Q: What does LDA give for TiMoAl2 (space group Imm2) (remark: doubtful: the average over energy may be far from the value at the Fermi level itself, and can even change the other way)?
A: The density of states within about 0.2 eV of the Fermi level is 0.729 states/eV per atom.